Calculated properties

Within DFT (r2SCAN), CaScS2 (space group R-3m) is found to have an intrinsic resistivity at 300 K of 24.0 μΩ-cm.

Ta2ZrGe6 (space group #21) was studied in DFT (PBEsol), where its intrinsic resistivity at 300 K equals 18.3 μΩ-cm.

Ti3HfCN3 (space group P4mm) was studied in DFT (r2SCAN), where its intrinsic resistivity at 300 K equals 35.8 μΩ-cm.

Within DFT (PBEsol), ZrVW (space group #74) is found to have an intrinsic resistivity at 300 K of 29.4 μΩ-cm.

Ba2As (space group #225) was studied in DFT (PBEsol) (remark: doubtful: two programs disagree under PBEsol), where its intrinsic resistivity at 300 K equals 64.0 μΩ-cm.

Within DFT (r2SCAN), ScPdSi (space group #189) is found to have an intrinsic resistivity at 300 K of 36.3 μΩ-cm.

Within DFT (PBEsol), PdCuIn4 (space group #123) is found to have an intrinsic resistivity at 300 K of 6.2 μΩ-cm.

Within DFT (PBEsol), IrNiSi4 (space group #166) is found to have an intrinsic resistivity at 300 K of 16.5 μΩ-cm.

Within DFT (PBEsol), ScZr2N2 (space group #71) is found to have an intrinsic resistivity at 300 K of 28.3 μΩ-cm.

RbCu4S3 (space group #123) (on the lattice of KCu4S3) was studied in DFT (r2SCAN) (remark: doubtful), where its intrinsic resistivity at 300 K equals 69.1 μΩ-cm.

Within DFT (r2SCAN), V3Mo5 (space group P4/mmm) is found to have an intrinsic resistivity at 300 K of 5.8 μΩ-cm.

Within DFT (PBEsol), Hf3CB2 (space group #139) is found to have an intrinsic resistivity at 300 K of 8.4 μΩ-cm.

Within DFT (PBEsol), AuAg5 (space group P-62m) is found to have an intrinsic resistivity at 300 K of 2.6 μΩ-cm.

Within DFT (PBEsol), TiPdB (space group #164) is found to have an intrinsic resistivity at 300 K of 7.5 μΩ-cm.

Within DFT (PBEsol), Au4Cu (space group #139) is found to have an intrinsic resistivity at 300 K of 2.9 μΩ-cm.

TiBC (space group #194) was studied in DFT (PBEsol), where its intrinsic resistivity at 300 K equals 24.6 μΩ-cm.

RhP (space group #63) was studied in DFT (r2SCAN), where its intrinsic resistivity at 300 K equals 30.1 μΩ-cm.

Within DFT (PBEsol), MgSc2InN (space group P4/mmm) (remark: doubtful) is found to have an intrinsic resistivity at 300 K of 39.7 μΩ-cm.

Zr3PtGa5 (space group #189) was studied in DFT (PBEsol), where its intrinsic resistivity at 300 K equals 100.2 μΩ-cm.

PdCu4In (space group #216) was studied in DFT (PBEsol), where its intrinsic resistivity at 300 K equals 14.1 μΩ-cm.

TaTiGeSi3 (space group C2) was studied in DFT (PBEsol), where its intrinsic resistivity at 300 K equals 12.5 μΩ-cm.

La2Rh3Pt (space group R-3m) was studied in DFT (PBEsol), where its intrinsic resistivity at 300 K equals 38.1 μΩ-cm.

MoPdZn2 (space group P4/mmm) was studied in DFT (r2SCAN), where its intrinsic resistivity at 300 K equals 15.2 μΩ-cm.

TaMo3 (space group #129) was studied in DFT (r2SCAN), where its intrinsic resistivity at 300 K equals 4.7 μΩ-cm.

Within DFT (PBEsol), CaRu2SiP (space group #107) is found to have an intrinsic resistivity at 300 K of 24.8 μΩ-cm.

Ta3ZrC4 (space group #187) was studied in DFT (r2SCAN), where its intrinsic resistivity at 300 K equals 52.5 μΩ-cm.

Within DFT (PBEsol), Ti2Si3 (space group #43) is found to have an intrinsic resistivity at 300 K of 54.1 μΩ-cm.

Within DFT (r2SCAN), SrAu2Zn2 (space group #139) is found to have an intrinsic resistivity at 300 K of 14.5 μΩ-cm.

Ca2Pd3Sb (space group #166) was studied in DFT (PBEsol), where its intrinsic resistivity at 300 K equals 14.9 μΩ-cm.

ScIrZn2 (space group #139) was studied in DFT (PBEsol), where its intrinsic resistivity at 300 K equals 18.0 μΩ-cm.

Within DFT (PBEsol), YNiSi (space group #129) is found to have an intrinsic resistivity at 300 K of 66.2 μΩ-cm.

Within DFT (PBEsol), NbNi (space group #123) is found to have an intrinsic resistivity at 300 K of 14.3 μΩ-cm. In the lab, NbNi (amorphous) shows a resistivity of 195 μΩ cm (metallic glass).